{"formula": "one Fe atom on substrate-free monolayer 1H-MoS₂ with an isolated O_S point defect in the top S sublayer", "case": "at the transition state for passing through", "xc": "r2SCAN+rVV10", "z − z_mid, with z_mid the mid-plane of the sheet [Å]": -0.02, "electrons lost by Fe according to Bader charge analysis [e]": 0.64, "Hirshfeld spin moment of Fe [μB]": 1.78, "M_tot [μB]": 2, "closest Fe–O distance [Å]": 2.10, "closest Fe–Mo distance [Å]": 2.21}
{"formula": "one Sn atom on free-standing monolayer 1H-WSe2 with one Se vacancy in the upper face", "case": "where it lands from above", "xc": "r2SCAN+rVV10", "remark": "this method missed its lab check", "z − z_mid, with z_mid the mid-plane of the sheet [Å]": 2.31}
{"formula": "single Ga atom on suspended single-layer GaS with one V_S in the top face", "case": "at its deepest site", "xc": "r2SCAN+rVV10", "z − z_mid, with z_mid the mid-plane of the sheet [Å]": 1.65, "electrons lost by Ga according to Bader charge analysis [e]": 0.07, "Hirshfeld spin moment of Ga [μB]": 0.26, "M_tot [μB]": 1, "nearest-neighbor Ga-Ga distance [Å]": 2.33}
{"formula": "single Nb atom on freestanding 1H-TaS₂ monolayer with one S vacancy in the top S layer", "case": "at its deepest site", "xc": "rev-vdW-DF2", "z − z_mid, with z_mid the mid-plane of the sheet [Å]": 1.51, "electrons lost by Nb according to Bader charge analysis [e]": 0.97, "Hirshfeld spin moment of Nb [μB]": 0.00, "M_tot [μB]": 0, "closest Nb–S distance [Å]": 2.44, "closest Nb–Ta distance [Å]": 2.70}
{"formula": "one Sr atom on free-standing monolayer 1H-MoS2 with two neighbouring S vacancies in the upper face", "case": "at the transition state for passing through", "xc": "r2SCAN+rVV10", "z − z_mid, with z_mid the mid-plane of the sheet [Å]": -0.44, "electrons lost by Sr according to Bader charge analysis [e]": 1.24, "Hirshfeld spin moment of Sr [μB]": 0.00, "M_tot [μB]": 0, "closest Sr–S distance [Å]": 2.65, "closest Sr–Mo distance [Å]": 2.78}
{"formula": "Cr adatom on free-standing 1L 1H-MoSe₂ with a V_Mo + 3V_Se defect complex of adjacent sites, cut from the upper face", "case": "where it lands from above", "xc": "r2SCAN+rVV10", "remark": "this method missed its lab check", "z − z_mid, with z_mid the mid-plane of the sheet [Å]": 0.11}
{"formula": "single Ta atom on freestanding 1H-MoTe₂ monolayer with one Te vacancy in the top Te layer", "case": "where it lands from below", "xc": "r2SCAN+rVV10", "remark": "this method missed its lab check", "z − z_mid, with z_mid the mid-plane of the sheet [Å]": -1.22}
{"formula": "one Na atom on substrate-free monolayer 1H-TaS₂ with an isolated O_S point defect in the top S sublayer", "case": "at the transition state for passing through", "xc": "rev-vdW-DF2", "z − z_mid, with z_mid the mid-plane of the sheet [Å]": -0.67, "electrons lost by Na according to Bader charge analysis [e]": 0.82, "Hirshfeld spin moment of Na [μB]": 0.00, "M_tot [μB]": 0, "closest Na–O distance [Å]": 2.29, "closest Na–S distance [Å]": 2.52}
{"formula": "one Co atom on free-standing monolayer InSe with one Se vacancy in the upper face", "case": "at its deepest site", "xc": "r2SCAN+rVV10", "z − z_mid, with z_mid the mid-plane of the sheet [Å]": 0.14, "electrons lost by Co according to Bader charge analysis [e]": -0.31, "Hirshfeld spin moment of Co [μB]": 1.00, "M_tot [μB]": 1, "closest Co–In distance [Å]": 2.50}
{"formula": "single Pt atom on freestanding 1H-MoSe₂ monolayer with one Se vacancy in the top Se layer", "case": "at the transition state for passing through", "xc": "r2SCAN+rVV10", "z − z_mid, with z_mid the mid-plane of the sheet [Å]": 0.42, "electrons lost by Pt according to Bader charge analysis [e]": -0.46, "Hirshfeld spin moment of Pt [μB]": 0.03, "M_tot [μB]": 0, "closest Pt–Mo distance [Å]": 2.36, "closest Pt–Se distance [Å]": 2.43}
{"formula": "one V atom on free-standing monolayer 1T-ZrS2 with one S vacancy in the upper face", "case": "at the transition state for passing through", "xc": "r2SCAN+rVV10", "z − z_mid, with z_mid the mid-plane of the sheet [Å]": 0.04, "electrons lost by V according to Bader charge analysis [e]": 1.09, "Hirshfeld spin moment of V [μB]": 2.16, "M_tot [μB]": 3, "closest V–S distance [Å]": 2.37, "closest V–Zr distance [Å]": 2.79}
{"formula": "single Y atom on freestanding 1H-NbS₂ monolayer with one S vacancy in the top S layer", "case": "at the transition state for passing through", "xc": "rev-vdW-DF2", "z − z_mid, with z_mid the mid-plane of the sheet [Å]": 0.04, "electrons lost by Y according to Bader charge analysis [e]": 1.73, "Hirshfeld spin moment of Y [μB]": 0.00, "M_tot [μB]": 0, "closest Y–S distance [Å]": 2.52, "closest Y–Nb distance [Å]": 3.25}
{"formula": "single Zn atom on freestanding 1H-MoSe₂ monolayer with one Se vacancy in the top Se layer", "case": "at the transition state for passing through", "xc": "r2SCAN+rVV10", "z − z_mid, with z_mid the mid-plane of the sheet [Å]": -0.06, "electrons lost by Zn according to Bader charge analysis [e]": 0.33, "Hirshfeld spin moment of Zn [μB]": 0.13, "M_tot [μB]": 2, "closest Zn–Se distance [Å]": 2.37, "closest Zn–Mo distance [Å]": 2.43}
{"formula": "one sodium atom on free-standing monolayer 1H-WSe₂ with one tungsten vacancy", "case": "where it lands from below", "xc": "r2SCAN+rVV10", "remark": "this method missed its lab check", "z − z_mid, with z_mid the mid-plane of the sheet [Å]": -3.57}
{"formula": "one Hf atom on free-standing monolayer 1H-MoSe2 with one Se vacancy in the upper face", "case": "where it lands from below", "xc": "r2SCAN+rVV10", "remark": "this method missed its lab check", "z − z_mid, with z_mid the mid-plane of the sheet [Å]": -2.91}
{"formula": "single Rh atom on freestanding 1H-TaS₂ monolayer with one S vacancy in the top S layer", "case": "where it lands from below", "xc": "rev-vdW-DF2", "remark": "the same calculation in r2SCAN+rVV10 missed its lab check", "z − z_mid, with z_mid the mid-plane of the sheet [Å]": -1.24}
{"formula": "one Na atom on free-standing monolayer 1H-MoSe2 with one Se vacancy in the upper face", "case": "at the transition state for passing through", "xc": "r2SCAN+rVV10", "z − z_mid, with z_mid the mid-plane of the sheet [Å]": -1.08, "electrons lost by Na according to Bader charge analysis [e]": 0.77, "Hirshfeld spin moment of Na [μB]": 0.01, "M_tot [μB]": 1, "closest Na–Se distance [Å]": 2.43, "closest Na–Mo distance [Å]": 2.62}
{"formula": "Fe adatom on a free-standing 1H-WSe₂ monolayer with a nearest-neighbour Se divacancy in the top layer", "case": "where it lands from below", "xc": "r2SCAN+rVV10", "remark": "this method missed its lab check", "z − z_mid, with z_mid the mid-plane of the sheet [Å]": -2.63}
{"formula": "Au adatom on a free-standing 1H-MoS₂ monolayer with a nearest-neighbour S divacancy in the top layer", "case": "where it lands from below", "xc": "r2SCAN+rVV10", "remark": "this method missed its lab check", "z − z_mid, with z_mid the mid-plane of the sheet [Å]": -3.71}
{"formula": "W adatom on free-standing 1L 1H-MoS₂ with a V_Mo + 3V_S defect complex of adjacent sites, cut from the upper face", "case": "where it lands from above", "xc": "r2SCAN+rVV10", "remark": "this method missed its lab check", "z − z_mid, with z_mid the mid-plane of the sheet [Å]": -0.04}
{"formula": "Hf single atom on free-standing 1L 1T-PtSe₂ with one V_Pt", "case": "where it lands from below", "xc": "r2SCAN+rVV10", "remark": "this method missed its lab check; the atom pulls one of the sheet's from its place", "z − z_mid, with z_mid the mid-plane of the sheet [Å]": 0.52}
{"formula": "one W adatom on free-standing monolayer h-BN with a Stone-Wales defect", "case": "at its deepest site", "xc": "r2SCAN+rVV10", "remark": "the atom heals the defect", "z − z_mid, with z_mid the mid-plane of the sheet [Å]": 2.73, "electrons lost by W according to Bader charge analysis [e]": 0.08, "Hirshfeld spin moment of W [μB]": 5.57, "M_tot [μB]": 6, "closest W–N distance [Å]": 2.73, "closest W–B distance [Å]": 3.07}
{"formula": "single Pt atom on freestanding monolayer h-BN with one N vacancy", "case": "at the transition state for passing through", "xc": "r2SCAN+rVV10", "z − z_mid, with z_mid the mid-plane of the sheet [Å]": 0.31, "electrons lost by Pt according to Bader charge analysis [e]": -1.26, "Hirshfeld spin moment of Pt [μB]": 0.13, "M_tot [μB]": 1, "closest Pt–B distance [Å]": 1.87, "deformation energy of the sheet [eV]": 3.73}
{"formula": "one W atom on free-standing monolayer 1T-PtSe2 with one Se vacancy in the upper face", "case": "where it lands from above", "xc": "r2SCAN+rVV10", "remark": "this method missed its lab check", "z − z_mid, with z_mid the mid-plane of the sheet [Å]": 1.14}